{"formula": "formation of the OH⁺ fragment ion via e⁻ + Hf(OH) → Hf + OH⁺ + 2e⁻ in the gas phase", "xc": "PBE0-D3(BJ)//ωB97X-D3(BJ)", "remark": "not checked against measurements; an atom's spin-orbit lowering may be too small", "thermochemical threshold Eth(0 K) [eV]": 18.51}
{"formula": "gas-phase ion-pair process e⁻ + Y(SiH3)Cl2 → YCl2⁺ + SiH3⁻ + e⁻", "xc": "r2SCAN-D4//ωB97X-D3(BJ)", "remark": "not checked against measurements", "thermochemical threshold Eth(0 K) [eV]": 7.55}
{"formula": "dissociative attachment process e + RuHF → F⁻ + RuH in the gas phase", "xc": "r2SCAN-D4//ωB97X-D3(BJ)", "remark": "not checked against measurements; a ground state's spin is unsure", "thermochemical threshold Eth(0 K) [eV]": 1.25}
{"formula": "the gas-phase dissociative electron attachment e⁻ + SiH(NCO) → Si(NCO)⁻ + H", "xc": "CCSD(T)//ωB97X-D3(BJ)", "remark": "not checked against measurements", "thermochemical threshold Eth(0 K) [eV]": 1.82}
{"formula": "dissociative electron attachment to gas-phase Rh(PF3)2 forming PF3⁻ and Rh(PF3)", "xc": "r2SCAN-D4//ωB97X-D3(BJ)", "remark": "not checked against measurements", "thermochemical threshold Eth(0 K) [eV]": 1.98}
{"formula": "the gas-phase dissociative electron attachment e⁻ + GaMe2(SiMe3) → GaMe2 + SiMe3⁻", "xc": "B2GP-PLYP-D3(BJ)//ωB97X-D3(BJ)", "remark": "not checked against measurements", "thermochemical threshold Eth(0 K) [eV]": 2.18}
{"formula": "dissociative electron ionisation of an isolated CH2FI molecule giving neutral CH2I, F⁺ and 2 outgoing electrons", "xc": "r2SCAN-D4//ωB97X-D3(BJ)", "thermochemical threshold Eth(0 K) [eV]": 21.99}
{"formula": "gas-phase dissociative electron attachment e⁻ + Ir(MeCp)(chd) → Ir(chd)⁻ + MeCp", "case": "chd: 1,3-cyclohexadiene", "xc": "PBE0-D3(BJ)//ωB97X-D3(BJ)", "remark": "not checked against measurements", "thermochemical threshold Eth(0 K) [eV]": 4.75}
{"formula": "formation of the NH2⁺ fragment ion via e⁻ + Mg(NH2) → Mg + NH2⁺ + 2e⁻ in the gas phase", "xc": "PBE0-D3(BJ)//ωB97X-D3(BJ)", "remark": "not checked against measurements", "thermochemical threshold Eth(0 K) [eV]": 13.01}
{"formula": "WHCl4⁺ + H + 2e⁻ channel in electron ionization of gaseous WH2Cl4", "xc": "CCSD(T)//ωB97X-D3(BJ)", "remark": "not checked against measurements", "thermochemical threshold Eth(0 K) [eV]": 10.17}
{"formula": "dissociative electron ionisation of an isolated HfCl3(OCH2CF3) molecule giving neutral HfCl2(OCH2CF3), Cl⁺ and 2 outgoing electrons", "xc": "PBE0-D3(BJ)//ωB97X-D3(BJ)", "remark": "not checked against measurements", "thermochemical threshold Eth(0 K) [eV]": 18.19}
{"formula": "gas-phase dissociative ionization e⁻ + Rh(thd)(CO)2 → Rh(thd)(CO) + CO⁺ + 2 e⁻", "case": "thd: 2,2,6,6-tetramethyl-3,5-heptanedionato", "xc": "ωB97M-V//ωB97X-D3(BJ)", "remark": "not checked against measurements", "thermochemical threshold Eth(0 K) [eV]": 16.25}
{"formula": "gas-phase dissociative ionization e⁻ + Zr(NH2)(NMe2) → Zr(NMe2) + NH2⁺ + 2 e⁻", "xc": "r2SCAN-D4//ωB97X-D3(BJ)", "remark": "not checked against measurements; a ground state's spin is unsure", "thermochemical threshold Eth(0 K) [eV]": 15.39}
{"formula": "dissociative attachment process e + GeF3 → F + GeF2⁻ in the gas phase", "xc": "CCSD(T)//ωB97X-D3(BJ)", "remark": "not checked against measurements", "thermochemical threshold Eth(0 K) [eV]": 2.16}
{"formula": "dissociative attachment process e + SnH(NH2)3 → H + Sn(NH2)3⁻ in the gas phase", "xc": "PBE0-D3(BJ)//ωB97X-D3(BJ)", "remark": "not checked against measurements", "thermochemical threshold Eth(0 K) [eV]": 0.94}
{"formula": "the gas-phase ion-pair formation e⁻ + SnMe2(NH2) → SnMe(NH2)⁺ + CH3⁻ + e⁻", "xc": "CCSD(T)//ωB97X-D3(BJ)", "remark": "not checked against measurements", "thermochemical threshold Eth(0 K) [eV]": 9.21}
{"formula": "the gas-phase dissociative ionization e⁻ + SiHMe → SiH⁺ + CH3 + 2 e⁻", "xc": "PBE0-D3(BJ)//ωB97X-D3(BJ)", "remark": "not checked against measurements", "thermochemical threshold Eth(0 K) [eV]": 11.13}
{"formula": "gas-phase dissociative electron attachment e⁻ + Mo(EtCp)2H → Mo(EtCp)2 + H⁻", "xc": "B2GP-PLYP-D3(BJ)//ωB97X-D3(BJ)", "remark": "not checked against measurements", "thermochemical threshold Eth(0 K) [eV]": 2.21}
{"formula": "F⁻ formation from gaseous MoF4(NH2) by electron-induced ion-pair dissociation, leaving MoF3(NH2)⁺", "xc": "B2GP-PLYP-D3(BJ)//ωB97X-D3(BJ)", "remark": "not checked against measurements", "thermochemical threshold Eth(0 K) [eV]": 9.38}
{"formula": "O⁻ formation from gaseous LuOCl by electron-induced ion-pair dissociation, leaving LuCl⁺", "xc": "r2SCAN-D4//ωB97X-D3(BJ)", "remark": "not checked against measurements", "thermochemical threshold Eth(0 K) [eV]": 11.45}
{"formula": "the gas-phase ion-pair formation e⁻ + Si(O)Me → SiMe⁺ + O⁻ + e⁻", "xc": "B2GP-PLYP-D3(BJ)//ωB97X-D3(BJ)", "remark": "not checked against measurements", "thermochemical threshold Eth(0 K) [eV]": 11.70}
{"formula": "gas-phase dissociative ionization e⁻ + IrMeF → IrF + CH3⁺ + 2 e⁻", "xc": "B2GP-PLYP-D3(BJ)//ωB97X-D3(BJ)", "remark": "not checked against measurements; includes a large, rough spin-orbit shift; a ground state's spin is unsure", "thermochemical threshold Eth(0 K) [eV]": 12.64}
{"formula": "dissociation of gas-phase C2F5I on electron capture into neutral F and a loose fragment complex of overall formula CF2ICF2⁻", "case": "parent molecule: pentafluoroiodoethane", "xc": "ωB97M-V//ωB97X-D3(BJ)", "remark": "not checked against measurements", "thermochemical threshold Eth(0 K) [eV]": 2.10}
{"formula": "the gas-phase ion-pair formation e⁻ + AuF3 → AuF2⁺ + F⁻ + e⁻", "xc": "B2GP-PLYP-D3(BJ)//ωB97X-D3(BJ)", "remark": "not checked against measurements", "thermochemical threshold Eth(0 K) [eV]": 10.42}